AlBiO3 in Pnma
functional: r2SCAN meta-GGA
mean electron effective mass: 0.43 electron masses

Ta2RaO6 in Pbam
functional: r2SCAN meta-GGA
mean electron effective mass: 1.30 electron masses

MoZrSc2O8 in Cmmm
functional: r2SCAN meta-GGA
mean electron effective mass: 1.70 electron masses

FeRbSbF6 in P1
functional: r2SCAN+U
mean electron effective mass: 3.20 electron masses

Rb2GeAs2 in Ibam
functional: r2SCAN+rVV10
mean electron effective mass: 1.20 electron masses

ZnErCsSe3 in Cmcm
functional: r2SCAN+rVV10
mean electron effective mass: 0.57 electron masses

C14H20N6O8S2Zn in P-1
functional: r2SCAN+rVV10
mean electron effective mass: 7.30 electron masses

WFeLiO4Cl in P21/m
functional: r2SCAN+U
mean electron effective mass: 4.10 electron masses